Q: What does hybrid DFT (HSE06) give for a Ga–H defect pair (Ga_As–H_i) in ZB GaAs?
A: The transition level above valence band (+1/0) is 0.18 eV, the transition level below conduction band (+1/0) is 1.16 eV, the transition level above valence band (0/-1) is 0.43 eV and the transition level below conduction band (0/-1) is 0.92 eV.

Q: What does r²SCAN with HSE06 band edges give for a substitutional Nd impurity at the Ti site (Nd_Ti) in triclinic Ti2O(PO4)2 (#2) (site 2i at 0.28 0.77 0.15) (remark: further charges may be stable; 4f levels left out)?
A: The transition level above valence band (0/-1) is 1.55 eV and the transition level below conduction band (0/-1) is 3.24 eV.

Task: estimate the DD-RSH-CAM result for a substitutional Mg impurity at the Al site (Mg_Al) in tetragonal Al2CS (#122).
Answer: transition level above valence band (0/-1) 1.22 eV and transition level below conduction band (0/-1) 1.69 eV

Q: What does DD-RSH-CAM give for In on Si's site in FeSi-type RuSi (P213)?
A: The transition level above valence band (0/-1) is 0.01 eV and the transition level below conduction band (0/-1) is 0.49 eV.

Task: estimate the hybrid DFT (HSE06) result for Sn on As's site in Ge2SiAs3 (C2/m) (site 4i at 0.34 0 0.95).
Answer: transition level above valence band (0/-1) 0.04 eV and transition level below conduction band (0/-1) 1.06 eV

Task: estimate the hybrid DFT (HSE06) result for a vacancy of Ge next to a vacancy of O in rutile GeO2 (P42/mnm) (remark: v_Ge–v_O can rearrange into a lower defect).
Answer: transition level above valence band (-1/-2) 1.56 eV and transition level below conduction band (-1/-2) 2.18 eV

Q: What does hybrid DFT (HSE06) give for the Ru vacancy (V_Ru) in arsenopyrite-type RuSbS (remark: further charges may be stable)?
A: The transition level above valence band (0/-1) is 0.76 eV, the transition level below conduction band (0/-1) is 0.78 eV, the transition level above valence band (-1/-2) is 0.92 eV, the transition level below conduction band (-1/-2) is 0.62 eV, the transition level above valence band (-2/-3) is 1.30 eV and the transition level below conduction band (-2/-3) is 0.24 eV.

Task: estimate the hybrid DFT (HSE06) result for a substitutional Mo impurity at the As site (Mo_As) in zircon-type HoAsO4 (remark: 4f levels left out).
Answer: transition level above valence band (+1/0) 4.12 eV and transition level below conduction band (+1/0) 1.95 eV

Q: What does r²SCAN+rVV10 with HSE06 band edges give for F on Te's site in Cu2Ga2Te3S (C2) (site 2a at 0 0.73 0)?
A: The transition level above valence band (+1/-1) is 0.76 eV and the transition level below conduction band (+1/-1) is 0.72 eV.

Q: What does DD-RSH-CAM give for the O vacancy (V_O) in orthorhombic strontium lanthanum indium oxide SrLaInO4 (#29) (site 4a at 0.03 0.46 0.78) (remark: further charges may be stable)?
A: The transition level above valence band (+2/+1) is 3.38 eV, the transition level below conduction band (+2/+1) is 2.13 eV, the transition level above valence band (+1/0) is 3.67 eV and the transition level below conduction band (+1/0) is 1.85 eV.

Task: estimate the r²SCAN with HSE06 band edges result for Sc on Hf's site in Ag2HfF6 (P-62m) (remark: further charges may be stable).
Answer: transition level above valence band (0/-1) 1.88 eV and transition level below conduction band (0/-1) 2.69 eV

Task: estimate the DFT (r2SCAN) result for a Nb–N defect pair (Nb_Hf–N_i) in monoclinic HfO2 (#14) (remark: Nb_Hf–N_i(-2) can rearrange into a lower defect; Nb_Hf–N_i can rearrange into a lower defect).
Answer: transition level above valence band (0/-2) 2.59 eV